First-principles data

RuCuZn2 [R-3m] | PET-OMAD-S (machine-learned potential) | bulk modulus B$_0$: 162 GPa